r2SCAN+rVV10 on rescaled rev-vdW-DF2 geometries predicts that the In_Ru defect 3.0 Å below the Ru(10-10) surface (remark: the same calculation in rev-vdW-DF2 missed its lab check on pure metals) has an E_subst for In replacing Ru, with μ(In) = E(InH3, gas) − (3/2)E(H2, gas) and μ(Ru) = E(solid Ru) per atom of -0.93 eV and a ΔE_seg (this site minus the equivalent site at 4.6 Å depth) of 0.14 eV.

BEEF-vdW on rescaled rev-vdW-DF2 geometries predicts that F in place of one Ta atom 4.2 Å below the Si-terminated TaSi2(10-12) surface (F relaxes off the site) (remark: the same calculation in rev-vdW-DF2 missed its lab check on pure metals) has a ΔE for host + HF(g) → host with F replacing one Ta + ½ H2(g) + Ta(s) of 4.54 eV.

r2SCAN+rVV10 on rescaled rev-vdW-DF2 geometries gives substitutional Al at the Ru site 2.2 Å below the Ru/Si-terminated (110) surface of CsCl-type RuSi (remark: the same calculation in rev-vdW-DF2 missed its lab check on pure metals) an Al-for-Ru substitution energy vs. solid aluminum and ruthenium of 1.79 eV and a ΔE_seg (this site minus the equivalent site at 4.2 Å depth) of -0.79 eV.

RPBE on rescaled rev-vdW-DF2 geometries predicts that P in place of one Si atom 4.4 Å below the Si-terminated tetragonal WSi2(112) surface (remark: the same calculation in rev-vdW-DF2 missed its lab check on pure metals) has an E_subst for P replacing Si, with μ(P) = E(PH3, gas) − (3/2)E(H2, gas) and μ(Si) = E(solid Si) per atom of 0.24 eV.

BEEF-vdW on rescaled rev-vdW-DF2 geometries predicts that a single Pt-for-Si substitution 3.0 Å under the mixed Co–Si termination of CoSi(100) (remark: the same calculation in rev-vdW-DF2 missed its lab check on pure metals; the clean slab may be magnetic) has a Pt-for-Si substitution energy vs. solid platinum and silicon of 2.14 eV.

BEEF-vdW on rescaled rev-vdW-DF2 geometries predicts that W in place of one Si atom 1.9 Å below the Si-terminated PtSi(011) surface (axes b < a < c) (remark: the same calculation in rev-vdW-DF2 missed its lab check on pure metals) has a W-for-Si substitution energy vs. solid tungsten and silicon of 2.93 eV and a ΔE_seg (this site minus the equivalent site at 5.1 Å depth) of -0.60 eV.

r2SCAN+rVV10 on rescaled rev-vdW-DF2 geometries gives Ti_Si defect 4.5 Å beneath the Mo/Si-terminated tetragonal MoSi2(110) surface (remark: the same calculation in rev-vdW-DF2 missed its lab check on pure metals) a Ti-for-Si substitution energy vs. solid titanium and silicon of 0.86 eV.

rev-vdW-DF2 gives Mg replacing one Ni atom at a depth of 4.4 Å in Ni-terminated δ-Ni2Si(100) (lattice parameters b < a < c) (remark: this method missed its lab check on pure metals; the clean slab may be magnetic) an incorporation energy of Mg in place of Ni with respect to crystalline Mg and ferromagnetic crystalline Ni of 0.95 eV.

BEEF-vdW on rescaled rev-vdW-DF2 geometries gives a single Hf-for-Ni substitution 0.5 Å under the mixed Ni–Si termination of NiSi(111) (lattice parameters b < a < c) (remark: the same calculation in rev-vdW-DF2 missed its lab check on pure metals; metastable, as a structure with a displaced host atom lies lower) an incorporation energy of Hf in place of Ni with respect to crystalline Hf and ferromagnetic crystalline Ni of 0.24 eV.

RPBE on rescaled rev-vdW-DF2 geometries predicts that the Br_Ir defect 3.8 Å below the Ir(100) surface (remark: the same calculation in rev-vdW-DF2 missed its lab check on pure metals; the real surface reconstructs, unlike this one) has a ΔE for host + HBr(g) → host with Br replacing one Ir + ½ H2(g) + Ir(s) of 5.34 eV.

rev-vdW-DF2 gives Pt in place of one Ni atom 0.2 Å below the Al/Ni-terminated NiAl(110) surface (remark: this method missed its lab check on pure metals) an incorporation energy of Pt in place of Ni with respect to crystalline Pt and ferromagnetic crystalline Ni of -1.08 eV and a ΔE_seg (this site minus the equivalent site at 4.2 Å depth) of -0.63 eV.

RPBE on r2SCAN geometries gives an Zn atom occupying an Ta site in amorphous Ta4N5 (site average) (remark: not checked against measurements; a learned potential made the glass) a substitution energy with bulk Zn and bulk Ta as reference states of 1.81 eV.

r2SCAN+rVV10 on rescaled rev-vdW-DF2 geometries gives a single O-for-Al substitution 2.1 Å under the mixed Al–Co termination of CoAl(110) (O moves off-site on relaxation) (remark: the same calculation in rev-vdW-DF2 missed its lab check on pure metals; the slab may have a lower magnetic state) a reaction energy for substituting O for Al, consuming H2O(g) and releasing H2(g) and Al(s) of 3.92 eV and a ΔE_seg (this site minus the equivalent site at 4.1 Å depth) of -0.82 eV.

rev-vdW-DF2 predicts that Al-terminated Al3Ta(110) with one Al atom in the surface plane replaced by C (C moves off-site on relaxation) (remark: this method missed its lab check on pure metals) has a substitution energy of C for Al (C referenced to gas-phase CH4 minus 2 H2, Al to solid Al) of 3.41 eV and a ΔE_seg (this site minus the equivalent site at 5.3 Å depth) of -0.34 eV.

BEEF-vdW on rescaled rev-vdW-DF2 geometries predicts that substitutional Si at the Ni site 0.7 Å below the surface of Si-terminated NiSi2(111) (remark: the same calculation in rev-vdW-DF2 missed its lab check on pure metals) has an incorporation energy of Si in place of Ni with respect to crystalline Si and ferromagnetic crystalline Ni of 2.15 eV and a ΔE_seg (this site minus the equivalent site at 3.8 Å depth) of -0.68 eV.

rev-vdW-DF2 predicts that one nickel atom incorporated on the iridium sublattice of IrSi at 0.6 Å below the silicon-terminated (011) face (lattice parameters b < a < c) (remark: this method missed its lab check on pure metals) has a substitutional formation energy referenced to ferromagnetic solid Ni and to solid Ir of -0.04 eV and a ΔE_seg (this site minus the equivalent site at 3.5 Å depth) of -0.04 eV.